DFT results

| compound | case | theory | remark | thermochemical threshold at 0 K [eV] |
|---|---|---|---|---|
| capture of a free electron by vapor-phase InH$_{2}$(NH$_{2}$) with dissociation to InH$_{2}$⁻ + NH$_{2}$ | - | B2GP-PLYP-D3(BJ)//ωB97X-D3(BJ) | not checked against measurements | 1.95 |
| gas-phase dissociative electron attachment e⁻ + TeCl(SMe) → TeCl + SMe⁻ | - | CCSD(T)//ωB97X-D3(BJ) | not checked against measurements | 0.38 |
| gas-phase dissociative electron attachment e⁻ + ZnEt(OiPr) → ZnEt⁻ + OiPr | - | PBE0-D3(BJ)//ωB97X-D3(BJ) | not checked against measurements | 2.86 |
| H⁻ production by DEA to gas-phase TaHF$_{3}$ with TaF$_{3}$ as the neutral fragment | - | ωB97M-V//ωB97X-D3(BJ) | not checked against measurements | 1.80 |
| the gas-phase dissociative electron attachment e⁻ + SiCl2(PH3) → SiCl(PH3) + Cl⁻ | - | r2SCAN-D4//ωB97X-D3(BJ) | not checked against measurements | 0.46 |
| gas-phase dissociative ionization e⁻ + Cu(hfac) → Cu⁺ + hfac + 2 e⁻ | hfac: hexafluoroacetylacetonato | B2GP-PLYP-D3(BJ)//ωB97X-D3(BJ) | not checked against measurements | 11.77 |
| gas-phase dissociative ionization e⁻ + SiH2Me → SiHMe + H⁺ + 2 e⁻ | - | r2SCAN-D4//ωB97X-D3(BJ) | not checked against measurements | 16.74 |
| appearance of H⁺ from gaseous BH(OH)$_{2}$ under electron impact (co-products: B(OH)$_{2}$ + 2 e⁻) | - | r2SCAN-D4//ωB97X-D3(BJ) | not checked against measurements | 17.89 |
| gas-phase dissociative ionization e⁻ + IrCp(cod) → IrCp + cod⁺ + 2 e⁻ | cod: 1,5-cyclooctadiene | B2GP-PLYP-D3(BJ)//ωB97X-D3(BJ) | not checked against measurements | 14.18 |
| formation of the VOCl⁺/Cl⁻ ion pair in electron collisions with free VOCl$_{2}$ molecules | - | B2GP-PLYP-D3(BJ)//ωB97X-D3(BJ) | not checked against measurements | 9.31 |
| the gas-phase ion-pair formation e⁻ + MoO2(OH) → MoO(OH)⁺ + O⁻ + e⁻ | - | PBE0-D3(BJ)//ωB97X-D3(BJ) | not checked against measurements | 12.71 |
| the gas-phase dissociative ionization e⁻ + RuEt(CO) → RuEt + CO⁺ + 2 e⁻ | - | ωB97M-V//ωB97X-D3(BJ) | not checked against measurements; a species has a lower, rearranged form | 16.39 |
| gas-phase ion-pair formation e⁻ + SiCpF → SiF⁺ + Cp⁻ + e⁻ | - | r2SCAN-D4//ωB97X-D3(BJ) | not checked against measurements | 9.08 |
| the gas-phase dissociative ionization e⁻ + CoCp(CO)(NH3) → CoCp(CO)⁺ + NH3 + 2 e⁻ | - | B2GP-PLYP-D3(BJ)//ωB97X-D3(BJ) | not checked against measurements; a ground state's spin is unsure; spin-contaminated | 7.59 |
| gas-phase ion-pair formation e⁻ + SiCl(NMe2) → SiCl⁺ + NMe2⁻ + e⁻ | - | B2GP-PLYP-D3(BJ)//ωB97X-D3(BJ) | not checked against measurements | 10.87 |
| the gas-phase ion-pair formation e⁻ + TiF4(C2H4) → TiF4⁻ + C2H4⁺ + e⁻ | - | ωB97M-V//ωB97X-D3(BJ) | not checked against measurements | 8.62 |